DFT results

## Br7 Nb3 S1 in P3m1, #156
HSE06 with spin-orbit coupling results
calculated Eg: 1.60 eV